Calculated properties

InSbO3 in R3m, Ge substituting for Sb, 1 in 7
functional: r²SCAN+rVV10
remark: doubtful
calculated widest gap near the Fermi level: 1.813 eV

BaRhO6I in P312, neutral He interstitial, 27-atom cell
functional: DD-RSH-CAM
calculated widest gap near the Fermi level: 4.984 eV
calculated gap between filled and empty levels: 4.984 eV

Ba2SnTiO6 in Fm-3m, neutral vacant oxygen site (Va_O), 40-atom host supercell
functional: HSE03
calculated widest gap near the Fermi level: 2.344 eV
calculated gap between filled and empty levels: 2.344 eV

SnZrGe2O7 in C2
functional: DFT-LDA
calculated widest gap near the Fermi level: 2.945 eV
calculated gap between filled and empty levels: 2.945 eV

InGa2AlAs4 in Pmm2
functional: HSE06 hybrid DFT
calculated widest gap near the Fermi level: 1.213 eV
calculated gap between filled and empty levels: 1.213 eV

LiNbFeSn in F-43m, iron-site osmium (Os_Fe), substituted fraction x = 1/8
functional: DD-RSH-CAM
calculated widest gap near the Fermi level: 0.574 eV
calculated gap between filled and empty levels: 0.574 eV

Li2AgInCl6 in R3, indium-site mercury (Hg_In), substituted fraction x = 1/4
functional: HSE06 hybrid DFT
calculated widest gap near the Fermi level: 2.943 eV
calculated gap between filled and empty levels: 0.000 eV
net spin moment of the cell: 1 μB
largest spin moment on one atom: 0.127 μB

Ag3SbF12 in P-1, fluorine-site chlorine (Cl_F) (site 2 of 6), substituted fraction x = 1/24
functional: r2SCAN meta-GGA
calculated widest gap near the Fermi level: 1.929 eV
calculated gap between filled and empty levels: 0.114 eV

CsRbK2OI2 in I4mm, neutral cesium-on-rubidium antisite (Cs_Rb), 35-atom host supercell
functional: r2SCAN meta-GGA
calculated widest gap near the Fermi level: 1.858 eV
calculated gap between filled and empty levels: 1.858 eV

CdAl4Sb4S in R3m, antimony-site selenium (Se_Sb) (site 3 of 4), substituted fraction x = 1/16
functional: B1WC
remark: doubtful
calculated widest gap near the Fermi level: 0.704 eV
net spin moment of the cell: 0.000 μB
largest spin moment on one atom: 0.000 μB

La3LuO6 in R-3, oxygen-site selenium (Se_O) (site 1 of 2), substituted fraction x = 1/24
functional: HSE06 hybrid DFT
calculated widest gap near the Fermi level: 4.597 eV
calculated gap between filled and empty levels: 4.597 eV

AlB2N3 in Pm, nitrogen-site sulfur (S_N) (site 4 of 6), substituted fraction x = 1/36
functional: rev-vdW-DF2
calculated widest gap near the Fermi level: 2.502 eV
calculated gap between filled and empty levels: 0.000 eV

Mg2SiO4 in P-3m1, Ag substituting for Si, 1 in 4
functional: HSE06 hybrid DFT
calculated widest gap near the Fermi level: 3.069 eV
calculated gap between filled and empty levels: 2.478 eV
net spin moment of the cell: 1 μB
largest spin moment on one atom: 0.674 μB
expt.: undoped Mg2SiO4 (forsterite, Pnma): band gap 8.7 eV (300 K, normal-incidence specular reflectance)

Ca3V2O8 in C2/m
functional: DSH
calculated widest gap near the Fermi level: 7.005 eV
calculated gap between filled and empty levels: 7.005 eV
expt.: Ca3V2O8 (R3c): optical gap 3.5 eV (fundamental absorption boundary, optical absorption)

Ca4Al6O13 in I-43m, H substituting for O (3-fold site), 1 in 26
functional: HSE06 hybrid DFT
calculated widest gap near the Fermi level: 5.269 eV
calculated gap between filled and empty levels: 0.000 eV

ScAgSe2 in P-3m1
functional: DFT (PBEsol)
calculated widest gap near the Fermi level: 0.389 eV
calculated gap between filled and empty levels: 0.389 eV

Bi2Si3O9 in P63/m, Sb substituting for Bi, 1 in 4
functional: DFT-LDA
calculated widest gap near the Fermi level: 3.882 eV
calculated gap between filled and empty levels: 3.882 eV

Ba3HfTi2O9 in P-3m1, titanium-site gallium (Ga_Ti), substituted fraction x = 1/6
functional: r²SCAN+D3(BJ)
calculated widest gap near the Fermi level: 2.821 eV
calculated gap between filled and empty levels: 0.000 eV

calcium titanate-type magnesium aluminate, aluminum-site boron (B_Al), substituted fraction x = 1/12
functional: r2SCAN meta-GGA
calculated widest gap near the Fermi level: 5.583 eV
calculated gap between filled and empty levels: 5.583 eV

Ca2MoO5 in C2
functional: HSE06 hybrid DFT
calculated widest gap near the Fermi level: 4.550 eV
calculated gap between filled and empty levels: 4.550 eV

Al7As6Sb in Cm, aluminum-site silicon (Si_Al) (site 5 of 7), substituted fraction x = 1/21
functional: HSE06 hybrid DFT
calculated widest gap near the Fermi level: 1.525 eV
calculated gap between filled and empty levels: 0.000 eV

stannite-type CZTS, tin-site beryllium (Be_Sn), substituted fraction x = 1/4
functional: HSE06 hybrid DFT
calculated widest gap near the Fermi level: 0.848 eV
calculated gap between filled and empty levels: 0.000 eV
largest spin moment on one atom: 0.124 μB

BeCd3Te4 in I-42m, cadmium-site gold (Au_Cd) (site 1 of 2), substituted fraction x = 1/15
functional: r²SCANh
calculated widest gap near the Fermi level: 1.405 eV
largest spin moment on one atom: 0.171 μB

RbMgBO3 in P213, neutral interstitial lithium (Li_i), 24-atom host supercell
functional: HSE12s
calculated widest gap near the Fermi level: 4.761 eV
calculated gap between filled and empty levels: 0.906 eV
net spin moment of the cell: 1 μB
largest spin moment on one atom: 0.093 μB

Al2Ge2O7 in P21/m, germanium-site silicon (Si_Ge) (site 1 of 2), substituted fraction x = 1/8
functional: vdW-DF
calculated widest gap near the Fermi level: 3.404 eV
calculated gap between filled and empty levels: 3.404 eV

Cs2BaSn2S4 in C2/m, neutral Cs vacancy, 27-atom cell
functional: DFT (PBEsol)
calculated widest gap near the Fermi level: 0.790 eV
calculated gap between filled and empty levels: 0.000 eV

Cd5ZnS4Te2 in P3m1, neutral S vacancy (site 2 of 4), 36-atom cell
functional: HSE06 hybrid DFT
calculated widest gap near the Fermi level: 0.688 eV
calculated gap between filled and empty levels: 0.688 eV

InGa3P2As2 in R3m
functional: HSE06 hybrid DFT
calculated widest gap near the Fermi level: 1.049 eV
calculated gap between filled and empty levels: 1.049 eV

KNaOsCl6 in P312, sodium-site zinc (Zn_Na), substituted fraction x = 1/6
functional: HSE06 hybrid DFT
remark: doubtful: the cells may differ in a second way, such as a distortion that only some of them made, so their differences needn't come from the stated change
calculated widest gap near the Fermi level: 0.942 eV
calculated gap between filled and empty levels: 0.214 eV

In5AlP4As2 in Pm, neutral arsenic-on-phosphorus antisite (As_P) (site 3 of 4), 24-atom host supercell
functional: HSE06 hybrid DFT
calculated widest gap near the Fermi level: 1.313 eV
calculated gap between filled and empty levels: 1.313 eV

MgCd2Te3 in P3m1, tellurium-site selenium (Se_Te) (site 3 of 6), substituted fraction x = 1/18
functional: DFT (PBEsol)
calculated widest gap near the Fermi level: 0.975 eV
calculated gap between filled and empty levels: 0.975 eV

Pt3SeS5, platinum-site aluminum (Al_Pt) (next to 6 S) in a sheet, substituted fraction x = 1/9
functional: HSE06 hybrid DFT
calculated widest gap near the Fermi level: 2.106 eV
calculated gap between filled and empty levels: 0.000 eV
net spin moment of the cell: 1 μB
largest spin moment on one atom: 0.182 μB